{"compound": "BaBi₃", "space_group": "Pm3̄m", "system": "(111) facet, 8.8 Å film", "method": "HISS", "remark": "doubtful: it includes the strain energy of another functional's geometry", "surface formation energy [J/m^2]": 0.3}
{"compound": "TaNi₄Ga", "space_group": "C2/m", "system": "(100) facet, 8.5 Å film", "method": "hybrid DFT (HSE06)", "remark": "doubtful: it includes the strain energy of another functional's geometry", "surface formation energy [J/m^2]": 1.9}